{"formula": "MgO", "sg": "Fm-3m", "xc": "r2SCAN+U+rVV10", "Debye average elastic wave velocity (v_m) [km s⁻¹]": 6.78, "maximum speed of sound in any direction [km s⁻¹]": 10.23, "minimum acoustic velocity v_min over all propagation directions [km s⁻¹]": 5.59, "polycrystalline acoustic impedance [MRayl]": 35.8, "κ_min (Cahill, 300 K) [W/(m·K)]": 1.74}
{"formula": "brownmillerite Sr2In2O5", "sg": "Ima2", "xc": "DFT (r2SCAN)", "bulk modulus K [GPa]": 111}
{"formula": "NaAgGa2O4", "sg": "Pc", "xc": "hybrid DFT (HSE06)", "calculated E_g [eV]": 2.60}
{"formula": "Mg2SiSe4", "sg": "Pnma", "case": "temperature: 300", "xc": "hybrid DFT (HSE06)", "BTE-calculated κ_latt in the direction of easiest heat flow at room temperature (DFT-HSE06) [W/(m·K)]": 3.75, "average lattice thermal conductivity without isotope scattering at room temperature from the Boltzmann transport equation using HSE06 [W/(m·K)]": 2.71, "four-phonon scattering fraction for heat-carrying phonons at room temperature (BTE, HSE06) [%]": 6.1, "phonon mean free path at which the normalized cumulative κ_L reaches 0.5 (BTE with HSE06, T = 300 K) [nm]": 30.9, "lattice thermal conductivity along the a axis at room temperature from the Boltzmann transport equation with HSE06 [W/(m·K)]": 1.83, "lattice thermal conductivity κ_b at room temperature from HSE06 BTE calculations [W/(m·K)]": 2.36}
{"formula": "tetragonal Bi2NiO6", "sg": "P4_2/mnm, tetragonal", "xc": "r2SCANh", "calculated E_g [eV]": 0.47}
{"formula": "cubic Er4Rh7Ge6", "sg": "Im-3m, cubic", "xc": "DFT (r2SCAN)", "volume [Å³ per atom]": 16.8}
{"formula": "Ca3Cu4Zn4", "sg": "Immm", "case": "(110) surface", "xc": "DFT (r2SCAN)", "γ_surf [J/m2]": 0.91}
{"formula": "cubic YSc3O6", "sg": "Ia-3, cubic", "xc": "r2SCANh", "high-frequency dielectric constant": 3.95, "lowest optical phonon frequency at Γ [cm-1]": 105, "top of the phonon spectrum at Γ with the LO–TO correction applied [cm-1]": 713}
{"formula": "Nb3AlB8", "sg": "P6/mmm", "xc": "r2SCAN, at 300 K with vibrations", "vibrationally corrected r²SCAN volume at room temperature [Å³ per atom]": 9.20}
{"formula": "orthorhombic potassium pentafluorotellurate", "sg": "Pbcm, orthorhombic", "xc": "r2SCAN+rVV10", "modulus of rigidity [GPa]": 11, "Young's modulus [GPa]": 28}
{"formula": "rhombohedral Pb4SnTe5", "sg": "R-3m, rhombohedral", "xc": "r2SCAN+rVV10", "remark": "without LO-TO splitting", "highest-frequency Γ mode without LO–TO splitting [cm-1]": 129}
{"formula": "orthorhombic TaFeAs", "sg": "Pnma, orthorhombic", "xc": "DFT (r2SCAN)", "ρ_calc [g cm⁻³]": 12.39, "energy relative to competing phases [meV/atom]": 160, "Fermi-level density of states [per eV per atom]": 0.54}